[DFT (r2SCAN)] tetragonal TaTi5Co2 in P-4m2, #115 (remark: doubtful: the cell is unstable against strain in DFT): elastic constant C11 = 192.5 GPa, elastic constant C12 = 141.6 GPa, elastic constant C13 = 130.6 GPa, elastic constant C33 = 240.5 GPa, elastic constant C44 = -34.09 GPa
[EAM (force field)] tetragonal PtCu3Al4 in P4/mmm, #123 (remark: doubtful: it relaxed to a cell whose proportions differ from the given one's by over 8%): elastic constant C11 = 62.35 GPa, elastic constant C12 = 96.78 GPa, elastic constant C13 = 86.68 GPa, elastic constant C33 = 178.1 GPa, elastic constant C44 = 41.73 GPa
[DFT (LDA)] trigonal GaAlNSb in P3m1, #156 (remark: doubtful: the cell is unstable against strain in DFT): elastic constant C11 = 163.2 GPa, elastic constant C12 = 83.34 GPa, elastic constant C13 = 14.79 GPa, elastic constant C33 = 76.88 GPa, elastic constant C44 = -34.58 GPa
[PET-OMAD-S (machine-learned potential)] Pb2C in Fm-3m: elastic constant C11 = 101.0 GPa, elastic constant C12 = 42.69 GPa, elastic constant C44 = -17.73 GPa
[WC] cubic HfTaF6 in Fm-3m, #225 (remark: doubtful: the cell is unstable against strain in DFT): elastic constant C11 = 305.7 GPa, elastic constant C12 = 19.47 GPa, elastic constant C44 = -8.27 GPa
[hybrid DFT (HSE06)] hexagonal MnMoP2 in P63/mmc, #194 (remark: doubtful: the result may have an error that comes from the set-up or the analysis): elastic constant C11 = 25.63 GPa, elastic constant C12 = -127.0 GPa, elastic constant C13 = -52.47 GPa, elastic constant C33 = 110.2 GPa
[MACE-MPA-0 (machine-learned potential)] tetragonal Lu4BiSbS4 in P4/mmm, #123 (remark: doubtful: it relaxed to a cell whose proportions differ from the given one's by over 8%): elastic constant C11 = 60.49 GPa, elastic constant C12 = 73.97 GPa, elastic constant C13 = 30.55 GPa, elastic constant C33 = 55.55 GPa, elastic constant C44 = 3.07 GPa
[EAM (force field)] rhombohedral NiAg6 in R-3m, #166: elastic constant C11 = 143.5 GPa, elastic constant C12 = 82.94 GPa, elastic constant C13 = 61.77 GPa, elastic constant C33 = 163.1 GPa, elastic constant C44 = 9.71 GPa